First-principles data

Task: estimate the harmonic transition-state theory on r²SCAN+rVV10//rev-vdW-DF2 result for the reaction CoCp(CO)2* → CoCp(CO)* + CO* on Co/Si-terminated CoSi(100) precovered with 14.1 Si per nm² (surface cell area 1.56 nm²) (remark: the same calculation in rev-vdW-DF2 missed its lab check on clean surfaces' barriers; the surface itself rearranges; only an estimate, as no saddle converged; the slab's lower magnetic state isn't used; may be too fast, as any rise to the separated fragments isn't counted).
Answer: lg(k_fwd/s⁻¹) at 200 °C 10.4, lg(k_fwd/s⁻¹) at 300 °C 10.7, lg(k_fwd/s⁻¹) at 400 °C 11.0 and base-10 logarithm of the reactive sticking coefficient at 300 °C 0.0

Task: estimate the harmonic transition-state theory on RPBE//rev-vdW-DF2 result for loss of one H atom from adsorbed HCN to the surface, forming CN* and H*, on Al-terminated Ni₂Al₃(10-11).
Answer: lg(k_fwd/s⁻¹) at 200 °C -0.3, lg(k_fwd/s⁻¹) at 300 °C 2.1, lg(k_fwd/s⁻¹) at 400 °C 3.8, log10(k_rev/s⁻¹) at 300 °C, per site at unit coverages 5.3 and base-10 logarithm of the reactive sticking coefficient at 300 °C -0.4

Task: estimate the harmonic transition-state theory on rev-vdW-DF2 result for the reaction Ni(iPr-amd)2* → Ni(CH3CH(CH3)NC(CH3)NC(CH3)CH3)(iPr-amd)* + H* on Al/Ni-terminated NiAl(110) precovered with 1.8 CH3CH(CH2)CH3 per nm² (1.64 nm² cell, iPr-amd: N,N'-diisopropylacetamidinate) (remark: this method missed its lab check on clean surfaces' barriers; may be too fast, as any rise to the separated fragments isn't counted).
Answer: lg(k_fwd/s⁻¹) at 200 °C 3.1, lg(k_fwd/s⁻¹) at 300 °C 5.0 and lg(k_fwd/s⁻¹) at 400 °C 6.4

Task: estimate the harmonic transition-state theory on RPBE//rev-vdW-DF2 result for loss of one I atom from adsorbed MoI₂ to the surface, forming MoI* and I*, on Si-terminated Mo₅Si₃(110) (remark: the barrier may be too low, as DFT didn't follow the whole path).
Answer: lg(k_fwd/s⁻¹) at 200 °C -0.5, lg(k_fwd/s⁻¹) at 300 °C 1.8, lg(k_fwd/s⁻¹) at 400 °C 3.4 and log10(k_rev/s⁻¹) at 300 °C, per site at unit coverages 5.9

Task: estimate the harmonic transition-state theory on RPBE//rev-vdW-DF2 result for the reaction Hf(CH3O)(MeCp)2(NH2)* → Hf(MeCp)2(NH2)* + CH3O* on Hf/N-terminated HfN(100).
Answer: lg(k_fwd/s⁻¹) at 200 °C -0.2, lg(k_fwd/s⁻¹) at 300 °C 2.1, lg(k_fwd/s⁻¹) at 400 °C 3.6 and log10(k_rev/s⁻¹) at 300 °C, per site at unit coverages 1.8

Task: estimate the harmonic transition-state theory on optB88-vdW//rev-vdW-DF2 result for the decomposition of surface-bound CH₃OH to surface-bound CH₂OH and H on Ru(0001) with 5.9 coadsorbed Cl atoms per nm² (surface cell area 1.02 nm²) (remark: the same calculation in rev-vdW-DF2 missed its lab check on clean surfaces' barriers).
Answer: lg(k_fwd/s⁻¹) at 200 °C 3.3, lg(k_fwd/s⁻¹) at 300 °C 4.9, lg(k_fwd/s⁻¹) at 400 °C 5.9 and log10(k_rev/s⁻¹) at 300 °C, per site at unit coverages 7.5

Task: estimate the harmonic transition-state theory on RPBE//rev-vdW-DF2 result for splitting of chemisorbed SiHBr₂ into adsorbed SiHBr and a bromine adatom on Si-terminated WSi₂(112) with the tetragonal structure (remark: no saddle, as the path falls straight to the products).
Answer: lg(k_fwd/s⁻¹) at 200 °C 8.6, lg(k_fwd/s⁻¹) at 300 °C 9.2 and lg(k_fwd/s⁻¹) at 400 °C 9.6

Task: estimate the harmonic transition-state theory on r²SCAN+rVV10//rev-vdW-DF2 result for the reaction SiH3N(CH3)2* → SiH2N(CH3)2* + H* on Si-terminated MnP-type RhSi(011) (axes b < a < c) precovered with 3.8 CH2CHCH2 per nm² (surface cell area 1.58 nm²) (remark: the same calculation in rev-vdW-DF2 missed its lab check on clean surfaces' barriers; the layer rearranges into a higher form than its reference, and a lower one may exist; an adsorbed state may be short-lived; it may split as it lands; the layer has a lower arrangement that the search missed; may be too fast, as any rise to the separated fragments isn't counted).
Answer: lg(k_fwd/s⁻¹) at 200 °C 13.0, lg(k_fwd/s⁻¹) at 300 °C 13.0 and lg(k_fwd/s⁻¹) at 400 °C 13.0

Q: What does harmonic transition-state theory on RPBE//rev-vdW-DF2 give for the reaction Rh(EtCp)(chd)* + O* → Rh(cyclo[C(CHCH3)CHCHCHCH])(chd)* + OH* on Rh(111) precovered with 7.6 O per nm² (1.57 nm² cell, chd: 1,3-cyclohexadiene) (remark: the layer rearranges into a lower form than its reference; includes a transfer of charge that depends on the cell, and is probably overstated; the layer has a lower arrangement that the search missed; the search may have missed a lower arrangement of the layer; may be too fast, as any rise to the separated fragments isn't counted)?
A: The 200 °C forward rate constant per site at unit coverages, log10(k/s⁻¹) is 3.8, the 300 °C forward rate constant per site at unit coverages, log10(k/s⁻¹) is 5.5 and the 400 °C forward rate constant per site at unit coverages, log10(k/s⁻¹) is 6.6.

Q: What does harmonic transition-state theory on optB88-vdW//rev-vdW-DF2 give for the reaction Cu(P(CH3)3)(Cp)* + H* → Cu(P(CH3)3)* + CpH* on Al/Cu-terminated θ-CuAl2(101) (remark: the same calculation in rev-vdW-DF2 missed its lab check on barriers; a bond is so stretched that an adsorbate may be little more than its pieces; only an estimate, as no saddle converged)?
A: The 200 °C forward rate constant per site at unit coverages, log10(k/s⁻¹) is 5.1, the 300 °C forward rate constant per site at unit coverages, log10(k/s⁻¹) is 6.5 and the 400 °C forward rate constant per site at unit coverages, log10(k/s⁻¹) is 7.4.

Q: What does harmonic transition-state theory on rev-vdW-DF2 give for the dissociation of adsorbed SiH₂I₂ into adsorbed SiHI₂ and adsorbed H on the Si-terminated (011) surface of IrSi (b < a < c setting) precovered with 19.1 Ir per nm² (surface cell area 1.57 nm²) (remark: this method missed its lab check on clean surfaces' barriers; it may split as it lands; the saddle has no imaginary mode on a rigid slab; the surface itself rearranges)?
A: The lg(k_fwd/s⁻¹) at 200 °C is 10.5, the lg(k_fwd/s⁻¹) at 300 °C is 10.8 and the lg(k_fwd/s⁻¹) at 400 °C is 11.1.

Q: What does harmonic transition-state theory on r²SCAN+rVV10//rev-vdW-DF2 give for CH₂CHCH₂(ads) → CH₂CCH₂(ads) + H(ads) on NiSi₂(111) (Si termination, Si precoverage 2.6 nm⁻²) (surface cell area 1.15 nm²) (remark: the same calculation in rev-vdW-DF2 missed its lab check on clean surfaces' barriers; the surface itself rearranges)?
A: The lg(k_fwd/s⁻¹) at 200 °C is -0.3, the lg(k_fwd/s⁻¹) at 300 °C is 2.2, the lg(k_fwd/s⁻¹) at 400 °C is 4.0 and the log10(k_rev/s⁻¹) at 300 °C, per site at unit coverages is -0.9.